{"formula": "bare θ-TaN(0001), ending in Ta", "case": "surface Ta atom (bonded to H and 3 N, and to C of the adsorbate; level with the adsorbate-free surface's top heavy atom; one of 2 alike) beside reacted EtSH (split into C2H5 (on Ta), S (on Ta) and H (on Ta)), θ = 1.12 nm⁻²", "xc": "RPBE ΔSCF on r2SCAN+rVV10 geometries", "remark": "its lab check passed, but had no case like this; the surface is metastable, as it has a lower form; its calibration, in a metal, may not carry over; other products may be lower", "BE(Ta 4f7/2) relative to the Fermi edge with single-line experimental calibration [eV]": 22.56}
{"formula": "surface reaction Si3H8_ad → SiH3SiH2SiH2_ad + H_ad on Si-terminated TaSi2(10-12) in the presence of 6.5 coadsorbed I per nm²", "case": "periodic surface cell of 1.53 square nanometres", "xc": "harmonic transition-state theory on optB88-vdW//rev-vdW-DF2", "remark": "the same calculation in rev-vdW-DF2 missed its lab check on clean surfaces' barriers; the surface itself rearranges; an adsorbed state may be short-lived; it may split as it lands; the search may have missed a lower arrangement of the layer; the barrier may be far too high, as the top wasn't joined to the reactant; no saddle, as the path falls straight to the products; further bonds break past the saddle", "log10 of the forward rate constant in s⁻¹ at 200 °C": -11.6, "log10 of the forward rate constant in s⁻¹ at 300 °C": -7.7, "log10 of the forward rate constant in s⁻¹ at 400 °C": -5.0}
{"formula": "W", "sg": "Im-3m", "case": "randomly placed Sn atoms on W sites, 6.0 per 100 lattice sites", "xc": "r2SCAN on PBEsol geometries", "estimated relative weight of W states in the Fermi-level PDOS [%]": 97, "estimated relative weight of Sn states in the Fermi-level PDOS [%]": 3}
{"formula": "bare monoclinic HfO2(-111)", "case": "As atom (bonded to 3 H, and to Hf of the surface) of intact adsorbed AsH3, coverage 0.76 per nm²", "xc": "r2SCAN ΔSCF on r2SCAN+rVV10 geometries", "remark": "not checked against measurements", "As 3d5/2 BE shift from As with 3 bonded H neighbors in AsH3 vapor [eV]": -0.40, "As 3d5/2 BE shift, initial-state part (reference: As bonded to 3 H in gas-phase AsH3) [eV]": 1.07, "final-state contribution to the As 3d5/2 core-level shift relative to As bonded to 3 H in gas-phase AsH3 [eV]": -1.47}
{"formula": "amorphous Ga2O3", "case": "Ga atom (bonded to 4 O; 2.68 Å from the defect) at interstitial H (charge +1; as a hydroxyl; nearest metals Ga at 2.5 Å, Ga at 2.5 Å, Ga at 2.7 Å, Ga at 2.9 Å and Ga at 3.1 Å)", "xc": "r²SCAN", "remark": "not checked against measurements; a learned potential made the glass; without the cell's charged background, about 0.2 eV higher per unit of positive charge; with the core hole its sign may differ", "initial-state gallium 1s core-electron binding energy minus its mean value in the film without defects [eV]": -0.05, "initial-state Ga 1s core-level binding energy shift relative to the same atom in the defect-free structure [eV]": 0.12}
{"formula": "CuAu-I ordered InGaAs2", "sg": "P-4m2", "case": "Sn on In's site next to a vacancy of In, In and Ga in alternate (001) planes (the real alloy is mostly random), charge -2, atom: As with 2 Ga at 2.49 to 2.50 Å and 1 Sn at 2.61 Å, 2.2 Å from the defect", "xc": "r²SCAN", "net Bader charge on As in the ground state [e]": -0.47, "shift in the QTAIM atomic charge of As from its value in the defect-free crystal [e]": 0.22}
{"formula": "H/Ge(001)-(2×1)", "case": "reaction Si3H8(g) + H* → SiH3* + Si2H6(g) (exchange with a surface group; the two bonds swap partners) at a surface Sn atom next to Ge, 2.56 nm² simulation cell", "xc": "ωB97M-V//r2SCAN+rVV10 with a CCSD(T) cluster correction", "remark": "not checked against measurements", "adsorption energy prior to reaction, negative for binding [eV]": -0.59, "energy of the separated products relative to the separated reactants [eV]": -0.46, "product-complex energy relative to the separated reactants (products adsorbed, not yet desorbed) [eV]": -0.85, "desorption energy of the gaseous product [eV]": 0.39}
{"formula": "4H-SiC", "sg": "P63mc", "case": "Si on C's site next to vanadium (V, which isn't a vacancy) on Si's site, 4H polytype, charge 0, spin 1/2, on the quasi-cubic site of C and the quasi-cubic site of Si, about C1 symmetry, nucleus: C with 3 Si at 1.85 to 1.86 Å and 1 V at 1.99 Å, 1.99 Å from the atom with the most spin", "xc": "HSE06", "isotropic ¹³C hyperfine coupling constant [MHz]": -13.2, "anisotropic ¹³C HFC A_aniso (A∥ = A_iso + 2A_aniso) [MHz]": 2.74, "site spin magnetisation (Voronoi-cell integration) [electrons]": 0.012, "l = 0 projected spin population in the atom's PAW sphere [electrons]": -0.002, "l = 1 component of the spin population in the atom's PAW sphere [electrons]": -0.002}
{"formula": "In-Ga-O in the amorphous phase (In:Ga at. ratio 1:5)", "case": "O atom (bonded to 1 In and 2 Ga; 3.22 Å from the defect) at interstitial H (charge +1; as a hydroxyl; nearest metals Ga at 2.4 Å, In at 2.6 Å, Ga at 2.7 Å, Ga at 2.9 Å and Ga at 3.0 Å)", "xc": "HSE06 on r2SCAN geometries", "remark": "such values missed their lab check; a learned potential made the glass; the sign means little, as η is near 1", "¹⁷O C_Q [MHz]": 3.39}
{"formula": "interstitial Ni in amorphous Al2SiO5", "case": "averaged over the lowest-energy site in each cell", "xc": "HSE06 on r2SCAN geometries", "remark": "not checked against measurements; a learned potential made the glass", "(2+/1+) double donor level above the valence band [eV]": 2.82, "(1+/1−) transition level above the valence band [eV]": 4.34}
{"formula": "diamond-cubic germanium", "sg": "Fd-3m, cubic", "case": "v_Ge-As_Ge, at the measured lattice, charge -2, spin 1/2, about Cs symmetry, nucleus: Ge with 4 Ge at 2.45 to 2.46 Å, 4.31 Å from the atom with the most spin, mean of 2 alike", "xc": "r2SCAN on HSE06 geometries", "remark": "probably depends on the cell's size; sensitive to the k-mesh", "site spin magnetisation (Voronoi-cell integration) [electrons]": 0.017}
{"formula": "Si2Cl6* → 2 SiCl3* on Si-terminated C54 TiSi2(111) with 3.7 CH3CH(CH3)O/nm² preadsorbed", "case": "periodic surface cell of 1.36 square nanometres", "xc": "harmonic transition-state theory on r2SCAN+rVV10//rev-vdW-DF2", "remark": "the same calculation in rev-vdW-DF2 missed its lab check on clean surfaces' barriers; the barrier may be too high, as the path starts above the reactants' lowest state; the surface itself rearranges; the layer rearranges into a higher form than its reference, and a lower one may exist; only an estimate, as no saddle converged; may be too fast, as any rise to the separated fragments isn't counted", "log10 of the reactive sticking coefficient at 300 °C, neglecting site blocking by the layer": -17.4}
{"formula": "amorphous In-Ga-Zn oxide (In:Ga:Zn = 1:1:4)", "case": "Ga atom (bonded to 4 O; 3.17 Å from the defect) at an O vacancy (charge +2; the missing O was bonded to 1 In, 1 Ga and 2 Zn; nearest metals Zn at 2.6 Å, In at 2.6 Å, Ga at 2.7 Å, Zn at 2.8 Å and Ga at 3.2 Å)", "xc": "r²SCAN", "remark": "not checked against measurements; a learned potential made the glass; without the cell's charged background, about 0.2 eV higher per unit of positive charge; with the core hole its sign may differ", "initial-state gallium 1s core-electron binding energy minus its mean value in the film without defects [eV]": -0.18, "initial-state Ga 1s core-level binding energy shift relative to the same atom in the defect-free structure [eV]": 0.14}
{"formula": "Sn in place of one Ni atom 1.7 Å below the ferromagnetic Ni(100) surface", "xc": "RPBE on rescaled rev-vdW-DF2 geometries", "remark": "the same calculation in rev-vdW-DF2 missed its lab check on pure metals", "substitution energy of Sn for Ni, Sn from solid α-Sn, Ni returned to ferromagnetic solid Ni [eV]": 0.05, "energy of segregation from the corresponding site 5.2 Å deep to this site (negative if favorable) [eV]": 0.10}
{"formula": "alpha-quartz silica", "sg": "P3221, trigonal", "case": "H_i-S_O, charge 0, spin 1/2, about C1 symmetry, nucleus: O with 2 Si at 1.61 Å, 2.55 Å from the atom with the most spin", "xc": "DD-PBE0 on HSE06 geometries", "remark": "this charge is never the stable one", "isotropic part of the ¹⁷O hyperfine tensor [MHz]": -17.0, "electron–nuclear dipolar coupling constant T for ¹⁷O (A∥ = A_iso + 2T) [MHz]": -2.41, "eQV_zz/h at the ¹⁷O nucleus [MHz]": -5.56, "site spin magnetisation (Voronoi-cell integration) [electrons]": 0.015}
{"formula": "thermal ALD of MoSi2 on Mo/Si-terminated tetragonal MoSi2(110) from MoF6, then SiH4", "case": "doses: 10 Pa for 2 s then 100 Pa for 10 s, with 5 s purges", "xc": "a mean-field microkinetic model on RPBE//rev-vdW-DF2 (worse than guessing on published processes)", "remark": "this model missed its lab check; some by-products' volatility is assumed; saturation is unsure, as dense layers rebuild the surface; self-limited growth; the amount may depend on the film's assumed reach", "net Mo growth per cycle at 200 °C [atoms/nm²]": 2.5, "net Si growth per cycle at 200 °C [atoms/nm²]": 5.0, "net Mo growth per cycle at 300 °C [atoms/nm²]": 3.5, "net Si growth per cycle at 300 °C [atoms/nm²]": 7.0, "net Mo growth per cycle at 400 °C [atoms/nm²]": 6.2, "net Si growth per cycle at 400 °C [atoms/nm²]": 12}
{"formula": "freestanding Hf0.5Zr0.5O2 membrane with (-111) faces and 6 cation layers, derived from the monoclinic P21/c polymorph", "case": "Hf and Zr in alternate planes, bare, doped with 1 Y for Hf and 1 interstitial H per 44 Å² cell, dopants in the second cation layer", "xc": "r2SCAN on r2SCAN+rVV10 geometries", "remark": "not checked against measurements", "solution energy for uptake of bixbyite Y2O3 and H2O and release of monoclinic HfO2 [eV per Y]": 0.138, "change in the vacuum level difference across the slab relative to the undoped slab (surface closer to the dopants minus surface farther away) [eV]": 0.08}
{"formula": "bare Al(111)", "case": "band of the antisymmetric C-H stretch of CH2 bonded to C and Ru (2 modes per cell) at the reacting site after the step Ru(dmbd)(CO)3 → Ru(dmbd)(CO)2* + CO* (dmbd = 2,3-dimethylbutadiene), 1.1 nm² cell", "xc": "r2SCAN+rVV10", "remark": "such values missed their lab check in r2SCAN+rVV10; the product may have lower forms", "lowest harmonic normal-mode frequency within the band [cm⁻¹]": 3163, "maximum harmonic wavenumber among the band's modes [cm⁻¹]": 3190}
{"formula": "diamond (carbon)", "case": "Au_C, net magnetization 2 μB (q = -1), 1 μB (q = -2)", "xc": "DD-r2SCAN", "remark": "such barriers missed their lab check, and real ones can be far lower", "Marcus barrier for electron capture in charge state -1 [eV]": 0.65}
{"formula": "alpha-alumina", "case": "Ga_Al-C_Al, charge +3, spin 1, about C1 symmetry, nucleus: O with 3 Al at 1.88 to 2.02 Å, with the most spin", "xc": "HSE06", "¹⁷O HFC principal value Aii (lowest in magnitude) [MHz]": 31.5, "¹⁷O principal hyperfine coupling constant (middle by magnitude) [MHz]": 33.6, "¹⁷O principal hyperfine coupling constant (largest in magnitude) [MHz]": -145, "core contribution to the ¹⁷O Fermi contact term [MHz]": 50.5}
{"formula": "an extra Zn atom in amorphous W4N", "case": "relaxed from the largest voids, mean over sites", "xc": "r²SCAN", "remark": "a learned potential made the glass", "net Bader charge on Zn in the relaxed resting position [e]": -0.06, "VB(Zn), relaxed site [Å³]": 11.8, "local magnetic moment of Zn in the relaxed position [Bohr magnetons]": 0, "shortest interatomic distance from Zn after relaxation [Å]": 2.16}
{"formula": "In-Ga-Zn oxide (amorphous, 2:1:1 metal atomic ratio)", "case": "O atom (bonded to 1 In, 1 Ga and 2 Zn; 3.30 Å from the defect) at interstitial H (charge +1; as a hydroxyl; nearest metals Ga at 2.3 Å, In at 2.6 Å, In at 2.8 Å, Ga at 3.1 Å and In at 3.2 Å)", "xc": "LAK on r2SCAN geometries", "remark": "such values missed their lab check; a learned potential made the glass; includes a lasting rearrangement of the glass; the sign means little, as η is near 1", "¹⁷O C_Q [MHz]": -4.04}
{"formula": "reaction Ru(chd)(CO)3* → Ru(cyclo[CH2CHCHCHCHCH])(CO)3* + H* on Al-terminated RuAl(100) precovered with 4.3 C2H5 per nm²", "case": "1.61 nm² cell, chd: 1,3-cyclohexadiene", "xc": "RPBE//rev-vdW-DF2", "remark": "the barrier may be too high, as the path starts above the reactants' lowest state; no saddle was found on the path", "apparent activation energy along the proposed path, relative to the reactant in the gas phase [eV]": 4.36}
{"formula": "the reaction Al(CH3)2* → Al(CH3)* + CH3* on Al/Co-terminated CoAl(110) precovered with 14.3 Al per nm²", "case": "0.91 nm² cell", "xc": "optB88-vdW//rev-vdW-DF2", "remark": "the same calculation in rev-vdW-DF2 missed its lab check on clean surfaces' barriers; an adsorbed state may be short-lived; no saddle, as the path falls straight to the products", "barrier along the proposed path, relative to the adsorbed reactant [eV]": 0.02}